{"formula": "LaAuZn2Ga", "sg": "#22", "xc": "DFT-HSE06", "density of states within about 0.4 eV of the Fermi level [states/eV per atom]": 0.524}